Calculated properties

We ran r2SCAN meta-GGA on CdB2PbO6 in R-3, no. 148 (biaxial ε∥ = +1.2%, (10-10) plane) and found that its lattice parameter c is 16.28 angstrom, its ρ is 6.335 g/cm^3, its mean nearest-neighbor separation is 1.550 angstrom, its d_min(B–first shell) is 1.377 angstrom, its largest B–ligand distance in the first coordination shell is 1.379 angstrom and its ε⊥ (normal to the (10-10) plane) is -1.007 %.